Crystal & Space group & System & Theory & Remark & Result \\
\hline
gas-phase reaction Si(CH3)3(NHSi(CH3)3) + Si(OH)(OSiH3)3 → Si(OH)(CH3)3 + Si(CH3)3(NHSi(OSiH3)3) & - & second reactant: a molecular model of a lone silanol; surface modeled: silica & transition-state theory with Eckart tunneling on ωB97M-V//ωB97X-D3(BJ) & not checked against measurements & log10 of the per-collision reaction probability at 100 °C in the high-pressure limit -23.1; log10 of the per-collision reaction probability at 200 °C in the high-pressure limit -20.4; log10 of the per-collision reaction probability at 300 °C in the high-pressure limit -18.6; log10 of the per-collision reaction probability at 400 °C in the high-pressure limit -17.3 \\
amorphous multicomponent oxide with In, Ga and Zn cations in a mole ratio of 1:3:2 & - & O atom (bonded to 1 In, 2 Ga and 1 Zn; 2.70 Å from the defect) at an O vacancy holding one H (charge -1; as H on metal; the missing O was bonded to 1 In and 3 Ga; nearest metals Ga at 1.8 Å, Ga at 2.2 Å, In at 2.2 Å, Ga at 2.4 Å and Ga at 3.0 Å) & r2SCAN & such values missed their lab check; a learned potential made the glass; metals trap two of the electrons, and in HSE06 such forms are almost never as stable as charge +1; includes a lasting rearrangement of the glass & ¹⁷O quadrupolar coupling constant C_Q 1.92 MHz; quadrupolar asymmetry parameter η$_Q$ 0.69 \\
the aqueous reaction HOOCCOOH + In(OH)2(OGa(OH)2(H2O))(H2O) → In(OH)2(OC(O)(C(O)(OH)))(H2O) + Ga(OH)3(H2O) & - & undissociated molecules at 1 mol/L in pure water, no explicit solvent & ωB97M-V/SMD//B3LYP-D4 & checked against only a few measurements & reaction free energy at 25 °C -7.5 kJ/mol; ΔE$_{rxn}$ (electronic) 9.7 kJ/mol \\
Si(001)(2×1)-H & - & band of the Si-H stretch of SiH bonded to three Si (2 modes per cell) at the reacting site before the step BH3(g) + H* → BH2* + H2(g) (at a surface Si atom), 2.4 nm² cell & r²SCAN+rVV10 & - & harmonic wavenumber of the lowest mode in the band 2151 cm-1; highest harmonic frequency in the band 2157 cm-1; harmonic IR band position for out-of-plane polarization 2157 cm-1; harmonic frequency for in-plane polarization 2151 cm-1 \\
electron-induced ion-pair dissociation of gaseous GeH$_2$Br into Br⁻ and a weakly bound GeH$_2$⁺ complex & - & - & r²SCAN-D4//ωB97X-D3(BJ) & not checked against measurements & 0 K thermochemical limit for the reaction 8.31 eV \\
gas-phase dissociation AlH(OEt) → Al(OEt) + H & - & - & B2GP-PLYP-D3(BJ)//ωB97X-D3(BJ) & not checked against measurements & bond dissociation energy D_0 1.42 eV \\
Al & Fm$\bar{3}$m & self-supporting film (orientation (111), thickness 0.69 nm), 3 atomic layers, with 7.3 F atoms/nm² adsorbed in an ordered layer on the top face & RPBE on rescaled r²SCAN geometries & this method missed its lab check on elements' work functions; partly reconstructed from the ideal cut & mean work function φ (upper and lower surfaces) 4.20 eV \\
reaction MoCp(CO)2(NO)* → Mo(CO)2(NO)* + (Cp)* on Mo(110) precovered with 1.1 (Cp) per nm² & - & 1.75 nm² cell & harmonic transition-state theory on optB88-vdW//rev-vdW-DF2 & the same calculation in rev-vdW-DF2 missed its lab check on clean surfaces' barriers; DFT didn't follow the whole path; may be too fast, as any rise to the separated fragments isn't counted & log10 of the reactive uptake coefficient at 300 °C, excluding site blocking by the layer 0.0 \\
amorphous multicomponent oxide with In, Ga and Zn cations in a mole ratio of 3:1:1 & - & In atom (with a share of the trapped electrons; neighbours O at 2.19, 2.19, 2.20 and 2.37 Å; nearest metal In at 2.85 Å; 2.05 Å from the defect) at an O vacancy (charge 0; the missing O was bonded to 4 In; nearest metals In at 1.9 Å, In at 2.0 Å, In at 2.6 Å, In at 2.6 Å and In at 3.6 Å) & HSE06 on r²SCAN geometries & such values missed their lab check, which had only other elements; a learned potential made the glass & C_Q(¹¹⁵In) -285 MHz; quadrupolar asymmetry parameter η$_Q$ 0.58 \\
gaseous SbMe2(vinyl) & - & - & PBE0-D3(BJ) & - & shortest Sb-C distance, centre to ligand 2.135 Å; largest Sb-C separation between central Sb and a ligand C 2.157 Å; intrinsic atomic orbital charge on the central Sb 0.75 e; Q$_{Bader}$ of the central Sb 1.11 e \\
noncrystalline SiO$_2$ with a surface Si-CH$_3$ concentration of 4.1 per nm² & - & reaction Mo(CO)6 → MoC6O6(CH3)* (in which the surface's Si-C bond parts, with what it took from the surface in brackets), 1.45 nm² cell & optB88-vdW//r²SCAN+rVV10 & r2SCAN+rVV10 missed its lab check on barriers; may include the release of crowding strain; one patch of a glass that a learned potential made; the slab may have a lower form & reaction barrier from the adsorbed state 3.52 eV; transition-state energy referenced to the reactants at infinite separation 2.82 eV \\
low-density a-InGaZnO$_4$ model with ρ = 4.75 g·cm⁻³ & - & O atom (bonded to 2 In and 1 Ga; 3.71 Å from the defect) at interstitial H (charge -1; as a hydroxyl; nearest metals Ga at 2.4 Å, Zn at 2.7 Å, In at 2.7 Å, In at 2.9 Å and Ga at 2.9 Å) & LAK on r²SCAN geometries & such values missed their lab check; a learned potential made the glass; it may ionize in a larger cell; metals trap two of the electrons, and in HSE06 such forms are almost never as stable as charge +1 & ¹⁷O quadrupolar coupling constant C_Q 4.13 MHz \\
GaAs & F$\bar{4}$3m & coherent (111) twin boundary, a rotation twin, under 3% tensile strain along the plane's normal, counting the work against that constant stress, repeated every 34 Å & TASK on r²SCAN geometries & not checked against measurements; a shift away from the gap comes only from the repetition & computed decrease in band gap 0.003 eV; valence band edge shift with respect to the perfect crystal 0.009 eV; CBM shift relative to the perfect crystal 0.006 eV \\
solid Al2(C7H16NO2)2(Me)4 (C7H16NO2 has SMILES COCCNCC(C)(C)[O-]) & - & molecular crystal, space group P-1, 2 formula units per primitive cell & rev-vdW-DF2 & - & Al-O bond length (avg.) 1.918 Å; Al-C bond length (avg.) 2.002 Å; Al-N bond length (avg.) 2.211 Å; closest approach of hydrogen atoms in different molecules 2.18 Å; shortest intermolecular C···H distance 2.85 Å; shortest intermolecular O···H distance 2.66 Å \\
ZnS & F$\bar{4}$3m & coherent (111) twin boundary, a rotation twin, under 2% tensile biaxial strain in the plane, repeated every 34 Å & r2SCAN & not checked against measurements; a shift away from the gap comes only from the repetition & computed decrease in band gap -0.015 eV; valence band edge shift with respect to the perfect crystal -0.005 eV; CBM shift relative to the perfect crystal 0.010 eV \\
gas-phase dissociation NbO(OMe)3⁻ → Nb(OMe)3 + O⁻ & - & - & ωB97M-V//ωB97X-D3(BJ) & not checked against measurements & E$_{diss}$ at 0 K 6.11 eV \\
pristine Ru(0001) & - & B atom (in BH2; bonded to 2 H, and to 3 Ru of the surface) of the adsorbed product of the step BH3 → BH2* + H*, coverage 0.99 per nm² & PBEsol ΔSCF on r²SCAN+rVV10 geometries & its lab check passed, but had no case like this; the product may have lower forms & B 1s BE (vs. E$_F$, one-point calibration to experiment) 188.75 eV \\
Ge & Fd$\bar{3}$m & substitutional As on the Ge site at the 90° Shockley partial dislocation, Burgers vector 1/6⟨112⟩, line along ⟨110⟩, glide plane (111), core structure: glide set, with the double-period reconstruction, one defect per 16.1 Å of line & r2SCAN & - & distance between arsenic and its closest atom in the bulk, charge +1 2.5 Å; net charge on the arsenic atom from Löwdin population analysis, for the bulk defect with total charge +1 0.08 e \\
reaction NH$_3$* + Cl* → NH$_2$* + HCl* on the Co/Si-terminated CoSi(100) surface & - & - & r²SCAN+rVV10//rev-vdW-DF2 & the same calculation in rev-vdW-DF2 missed its lab check; the slab's lower magnetic state isn't used & barrier height from the separately adsorbed reactants 1.19 eV \\
aqueous cleavage of the Si-O bond of SiF3-OB(OH)3⁻ (a cluster model of borosilicate glass) by acid hydrolysis with H3O⁺ & - & 3 further explicit waters, etchant at 1 mol/L, associative path & LC-ωPBE-D3(BJ)/SMD//B3LYP-D4 & this method missed its lab check & relative Gibbs energy of the pre-reactive complex (25 °C, separated reactants as zero) -2.9 kJ/mol; G(TS1) − G(separated reactants) for Si–O formation at 25 °C 19.8 kJ/mol; Gibbs energy change from the separated reactants to the first intermediate (adduct) at 25 °C 10.6 kJ/mol; free energy of the hydrogen-transfer transition state TS2 with respect to the isolated reactants at 25 °C 21.0 kJ/mol; free energy of intermediate 2 (an adduct) with respect to the isolated reactants at 25 °C 10.4 kJ/mol; ΔG‡ for H transfer via TS3 measured from the separated reactants at 25 °C 13.3 kJ/mol \\
six-coordinated surface site of ScF$_3$(100) & - & reaction Sc* + F* + Hacac(g) → Sc(acac)* + HF(g) at a top Sc atom (originally bonded to 6 F), 1.62 nm² cell & rev-vdW-DF2//r²SCAN+rVV10 & not checked against measurements & ligand-uptake reaction energy -0.73 eV \\
AlNi & Pm$\bar{3}$m & Ti diffusion by exchange with a vacancy, on Ni's site, paired with a vacancy of Ni & optB86b-vdW on r²SCAN geometries & not checked against measurements & solute–vacancy binding enthalpy at 0 K (positive when the pair is bound) 0.17 eV \\
SiN:H (amorphous, H content 20 at.%, model Si$_{44}$N$_{62}$H$_{26}$) & - & reaction Si-N + H2O → Si-OH + H-N of one molecule with one Si-N bond, at one 1.74 Å bond picked for a low transition state, with the attacked Si bonded to 4 N, and the leaving N to 1 H and 2 Si at angles of 115° and 124° to the bond & r²SCAN+rVV10 & barely checked against measurements; the glass is a bond-switching model; probably about 0.2 eV too low, to judge by coupled cluster on molecules; next to no barrier is left with zero-point energy; the attacked bond doesn't fully break & transition-state energy above the molecule's lowest state beside the bond 0.08 eV \\
gas-phase reaction between RuO$_4$ and N$_2$H$_4$ yielding the addition product RuO$_3$(NH$_2$NH)(OH) & - & - & ωB97X-D3(BJ) & a species has a lower, rearranged form & reaction entropy change ΔS at 298 K and a pressure of 1 bar -142.4 J/(mol K); ZPE correction to ΔH$_{rxn}$ 4.4 kJ/mol \\
gaseous AlEt2 & - & name: diethylaluminium & ωB97M-V without VV10//ωB97X-D3(BJ) & not checked against measurements & mean static electronic polarizability ⟨α⟩ 14.3 Å3 \\
gas-phase dissociative ionization e⁻ + SiCl2(NMe2) → SiCl(NMe2)⁺ + Cl + 2 e⁻ & - & - & r²SCAN-D4//ωB97X-D3(BJ) & not checked against measurements & 0 K thermochemical limit for the reaction 11.27 eV \\
Al$_2$Au & Fm$\bar{3}$m & N$_{i}$, another low site, N next to 3 Al and 1 Au, 1.51 Å from the nearest ideal Al site & r²SCAN+rVV10 on rescaled r²SCAN geometries & not checked against measurements & energy relative to the most stable r2SCAN site (N with 4 Al and 1 Au neighbors) excluding zero-point energy 0.09 eV \\
NiSi & Pnma & Si$_{i}$, having pushed one Ni off its site & PBEsol + defect scattering theory & not checked against measurements; less reliable, as a host atom has left its site & Tr(Δρ$_0$)/(3c) (c → 0) 28.1 μΩ cm per at.% \\
PtLuP & P$\bar{6}$m2 & r2SCAN structure & LAK + Boltzmann transport with a constant relaxation time & the same calculation in r2SCAN missed its lab check on Hall coefficients for a constant mean free path; the lattice has imaginary phonons at 295 K in one or more functionals; a component's sign depends on the scattering that is assumed & weak-field ordinary Hall coefficient at 295 K with the magnetic field along the a axis 0.310 ×10⁻¹⁰ m³/C; ordinary weak-field Hall coefficient at 295 K with the field along the c axis (negative for electron-like carriers) 13.7 ×10⁻¹⁰ m³/C; ordinary Hall coefficient R$_0$ in the weak-field limit at 295 K, averaged over directions (negative for electron-like carriers) 4.78 ×10⁻¹⁰ m³/C \\
planar-constrained hexagonal h-GaN with 16.7% of the cations replaced by Zn and 8.33% by Ta & - & stress-free, one quasi-random Ga36Zn8Ta4N48 cell & r²SCAN+rVV10 & not checked against measurements & a-axis lattice parameter 3.348 Å; c-axis lattice constant 4.658 Å \\
monoclinic HfO2 & P21/c & S on O's site, on the O site with 3 Hf neighbours at a mean 2.08 Å, net spin 0 μB at charge +6 and 1 μB at charge +5, in a metastable form at charge +6 & DD-r²SCAN & it has rearranged away from the named sites; the same atoms are lower as another defect; one charge is never the lowest (negative U); an unsure charge correction; one vibration describes it poorly; such values missed their lab check & Huang-Rhys parameter for charge state +6, from the relaxed geometry of charge state +5 59; accepting-mode phonon energy ħΩ for charge state +6, along the +6/+5 configuration coordinate 36 meV; Huang-Rhys parameter for charge state +5, from the relaxed geometry of charge state +6 74; accepting-mode phonon energy ħΩ for charge state +5, along the +6/+5 configuration coordinate 36 meV \\
the reaction Mo(N(CH3)2)4* → Mo(CH3NCH2)(N(CH3)2)3* + H* on Si-terminated hexagonal MoSi2(10-11) & - & - & harmonic transition-state theory on rev-vdW-DF2 & this method missed its lab check on barriers; the barrier may be too low, as DFT didn't follow the whole path & log10 k$_{fwd}$ (s⁻¹) at 200 °C 4.8; log10 k$_{fwd}$ (s⁻¹) at 300 °C 6.6; log10 k$_{fwd}$ (s⁻¹) at 400 °C 7.8; log10 of the reverse rate constant in s⁻¹ at 300 °C, per site at unit coverages 2.3; common logarithm of the reaction probability per molecule striking the surface from the gas at 300 °C 0.0 \\